crystal	space group	case	method	remark	result
Hf$_3$S$_2$Se$_2$Te$_2$	P3m1, trigonal	under biaxial strain of -2.25% in the (0001) plane	rVV10	-	DOS near E$_F$ (about ±0.2 eV) 0.258 states/eV per atom; strain energy 9.290 meV per atom; average in-plane normal stress (+ tensile, − compressive) -2.480 GPa
BaMgIn$_3$	I$\bar{4}$m2, tetragonal	under biaxial strain of +0.5% in the (001) plane	PBEsol	-	DOS near E$_F$ (about ±0.2 eV) 0.334 states/eV per atom; strain energy 0.363 meV per atom; average in-plane normal stress (+ tensile, − compressive) 0.357 GPa
NiCo$_2$In$_3$	P4/mmm, tetragonal	-	PBEsol	-	DOS near E$_F$ (about ±0.2 eV) 0.545 states/eV per atom; spin polarization near the Fermi level 5.67 %; Hill shear modulus 57.58 GPa; polycrystalline Young's modulus (Hill) 152.5 GPa; elastic tensor component C$_{11}$ 185.4 GPa; elastic tensor component C$_{12}$ 125.5 GPa
inverse perovskite La$_3$InO	-	-	r²SCAN+D4	-	DOS near E$_F$ (about ±0.2 eV) 0.582 states/eV per atom
CuTi$_2$As$_3$	P$\bar{4}$m2, tetragonal	-	PBEsol	-	DOS near E$_F$ (about ±0.2 eV) 0.549 states/eV per atom
Ca$_2$YS$_3$	P$\bar{3}$m1, trigonal	-	PBEsol	-	DOS near E$_F$ (about ±0.2 eV) 0.215 states/eV per atom; Hill shear modulus 49.01 GPa; polycrystalline Young's modulus (Hill) 120.4 GPa; elastic tensor component C$_{11}$ 136.3 GPa; elastic tensor component C$_{12}$ 36.33 GPa; elastic tensor component C$_{13}$ 49.00 GPa
CuNiP	F$\bar{4}$3m, cubic	-	LDA	-	DOS near E$_F$ (about ±0.2 eV) 0.566 states/eV per atom; avg. Fermi velocity v$_F$ 6.536 10⁵ m/s
VNbN$_2$	Pmm2, orthorhombic	at the lattice parameters of TaNbN$_2$	r²SCAN	-	DOS near E$_F$ (about ±0.2 eV) 0.107 states/eV per atom
TiZrSb	I4mm, tetragonal	-	r²SCAN+SOC	-	DOS near E$_F$ (about ±0.2 eV) 0.996 states/eV per atom; avg. Fermi velocity v$_F$ 2.338 10⁵ m/s
AgIn$_2$	Fm$\bar{3}$m, cubic	-	HSE06	-	DOS near E$_F$ (about ±0.2 eV) 0.312 states/eV per atom; avg. Fermi velocity v$_F$ 14.95 10⁵ m/s
Ta3AsP2	P-6m2	-	HSE06	-	DOS near E$_F$ (about ±0.2 eV) 0.118 states/eV per atom; Hill shear modulus 134.9 GPa; polycrystalline Young's modulus (Hill) 333.5 GPa; elastic tensor component C$_{11}$ 307.2 GPa; elastic tensor component C$_{12}$ 123.4 GPa; elastic tensor component C$_{13}$ 156.8 GPa
BiTe$_3$	P4/mmm, tetragonal	-	HSE06	doubtful	DOS near E$_F$ (about ±0.2 eV) 0.453 states/eV per atom
ScPdCdZn	F-43m	-	PBEsol	-	DOS near E$_F$ (about ±0.2 eV) 0.569 states/eV per atom; avg. Fermi velocity v$_F$ 5.488 10⁵ m/s; Hill shear modulus 21.18 GPa; polycrystalline Young's modulus (Hill) 59.62 GPa; elastic tensor component C$_{11}$ 115.8 GPa; elastic tensor component C$_{12}$ 103.5 GPa
vanadium diboride	R$\bar{3}$m, rhombohedral	-	LDA	-	DOS near E$_F$ (about ±0.2 eV) 0.200 states/eV per atom
BaCaZnAu2	I-4m2	-	r²SCAN-L	-	DOS near E$_F$ (about ±0.2 eV) 0.620 states/eV per atom
columbium	Fddd, orthorhombic	-	PBEsol+SOC	-	DOS near E$_F$ (about ±0.2 eV) 1.133 states/eV per atom; avg. Fermi velocity v$_F$ 5.550 10⁵ m/s
Au$_2$CdGeSe$_2$Te$_2$	Fmm2, orthorhombic	-	PBEsol	-	DOS near E$_F$ (about ±0.2 eV) 0.140 states/eV per atom
TiRu$_3$	Pm$\bar{3}$m, cubic	at the lattice parameters of TiCo$_3$	r²SCAN+SOC	-	DOS near E$_F$ (about ±0.2 eV) 0.780 states/eV per atom
Sr2Mg2SiGe	P4mm	-1.5% uniaxial strain along [110]	PBEsol	-	DOS near E$_F$ (about ±0.2 eV) 0.114 states/eV per atom; strain energy 1.523 meV per atom; uniaxial stress (+ tensile, − compressive) -1.280 GPa
Cu$_3$Te$_2$	P$\bar{3}$m1, trigonal	-	HSE06	-	DOS near E$_F$ (about ±0.2 eV) 0.293 states/eV per atom
Sb$_3$AlN$_3$As	Pm, monoclinic	-	HISS+SOC	-	DOS near E$_F$ (about ±0.2 eV) 0.157 states/eV per atom
Ti$_2$ZnN	P6$_3$/mmc, hexagonal	-	vdW-DF-cx	-	DOS near E$_F$ (about ±0.2 eV) 0.546 states/eV per atom
Ag2Au	Cmcm	-	r²SCAN+rVV10	-	DOS near E$_F$ (about ±0.2 eV) 0.269 states/eV per atom
L12 AlCu$_3$	-	-	PBEsol	-	DOS near E$_F$ (about ±0.2 eV) 0.298 states/eV per atom; avg. Fermi velocity v$_F$ 10.78 10⁵ m/s